Within r2SCAN meta-GGA, CaPt<sub>3</sub>Si<sub>2</sub> [C2/m] is found to have an Im ε<sub>inter</sub> at ħω = 3 eV of 8.7 and an Im ε<sub>inter</sub> at ħω = 5 eV of 7.0.